{"formula": "TeZn", "sg": "F4̄3m, No. 216", "case": "F_Te at the (111) intrinsic stacking fault, charge state +1", "xc": "r2SCAN", "Bader charge of F (on the site nearest the fault plane) [e]": -0.79, "distance from F to its nearest atom (on the site nearest the fault plane) [Å]": 2.006, "Bader charge of F (far from the fault) [e]": -0.79, "distance from F to its nearest atom (far from the fault) [Å]": 2.003}
{"formula": "amorphous InGaZnO_x (In/Ga/Zn molar ratio 2/1/3)", "case": "O atom (bonded to 1 Ga and 2 Zn at 1.89 to 2.02 Å), undefected host, quenched structure no. 1", "xc": "r2SCAN", "remark": "such values missed their lab check; a learned potential made the glass; the sign means little, as η is near 1", "quadrupole coupling C_Q of ¹⁷O [MHz]": -1.99, "field-gradient asymmetry η": 0.98}
{"formula": "W grown pseudomorphically on Fe(100)", "xc": "RPBE", "remark": "the same calculation in r2SCAN+rVV10 missed its lab check on wetting", "energy per atom to add monolayer 1 from the unstrained bulk metal (negative if it wets) [eV]": 0.83, "energy per atom to add monolayer 2 from the unstrained bulk metal [eV]": 0.40, "energy per atom to add monolayer 3 from the unstrained bulk metal [eV]": 0.47, "change in surface energy from the first monolayer, against the bulk metal [J/m²]": 1.62, "binding energy per atom of the first monolayer against free atoms (positive if bound) [eV]": 6.83, "energy per atom to bury the first monolayer under the substrate's top layer [eV]": -0.33}
{"formula": "gas-phase dissociative electron attachment e⁻ + IrCp(C2H4) → Ir(C2H4)⁻ + Cp", "xc": "r2SCAN-D4//ωB97X-D3(BJ)", "remark": "not checked against measurements; a ground state's spin is unsure", "thermochemical threshold energy at 0 K [eV]": 3.06}
{"formula": "hydroxylated bixbyite In2O3(111), with 3.4 bridging OH per nm²", "case": "reaction O-InMe2* + H2O → O-InMe(OH)* + CH4 (co-reactant's ligand exchange; following O-H* + InMe3 → O-InMe2* + CH4; the grafted In is bonded to one O and one OH of the surface), 1.78 nm² cell", "xc": "r2SCAN+rVV10", "zero-point correction to the activation barrier (from the adsorbed state) [eV]": -0.16, "zero-point correction to the transition-state energy (relative to the separated reactants) [eV]": -0.04, "zero-point correction to the adsorption energy before reaction [eV]": 0.12, "zero-point correction to the reaction energy (from the separated reactants to the separated products) [eV]": 0.03}
{"formula": "aqueous-phase HF₂⁻ attack cleaving the Zr–N linkage of the Zr(OH)₃-NHZr(OH)₃ cluster representing an oxidized zirconium nitride surface", "case": "microsolvated by 3 extra waters, 1 mol/L etchant, metal binds the entering ligand first", "xc": "LC-ωPBE-D3(BJ)/SMD//B3LYP-D4", "remark": "this method missed its lab check; includes the metal's uptake of water; the metal may hold too few waters; forms with a further bridge, which can be much lower, were left out", "Gibbs energy of the reactant complex relative to the separated reactants (25 °C) [kJ/mol]": -100.0, "Gibbs energy of the first transition state relative to the separated reactants (Zr-F forms, 25 °C) [kJ/mol]": -86.0, "Gibbs energy of the first intermediate relative to the separated reactants (with the bond whole and a new group other than water on the metal, 25 °C) [kJ/mol]": -155.6, "Gibbs energy of the second transition state relative to the separated reactants (Zr-F forms, 25 °C) [kJ/mol]": -133.2, "Gibbs energy of the second intermediate relative to the separated reactants (with the bond whole and a new group other than water on the metal, 25 °C) [kJ/mol]": -209.7, "Gibbs energy of the product complex relative to the separated reactants (25 °C) [kJ/mol]": -207.6}
{"formula": "isolated Mo adatom on the clean, W-terminated WC(0001) surface", "xc": "r2SCAN+rVV10", "distance to the nearest W atom (at its lowest site) [Å]": 2.52, "height above the clean surface's outermost atom (at its lowest site) [Å]": 1.89, "Bader charge (at its lowest site) [e]": -0.06, "magnitude of its Hirshfeld spin moment (at its lowest site) [μB]": 0.00}
{"formula": "melt-quenched amorphous InGaZnO₄ (quench rate 270 K/ps)", "case": "O atom (bonded to 1 In and 2 Ga; 3.86 Å from the defect) at interstitial H (charge -1; as a hydroxyl; nearest metals Ga at 2.5 Å, In at 2.7 Å, Zn at 3.0 Å, In at 3.4 Å and In at 3.5 Å)", "xc": "r2SCAN", "remark": "such values missed their lab check; a learned potential made the glass; it may ionize in a larger cell; metals trap two of the electrons, and in HSE06 such forms are almost never as stable as charge +1", "quadrupole coupling C_Q of ¹⁷O [MHz]": 4.96, "field-gradient asymmetry η": 0.53}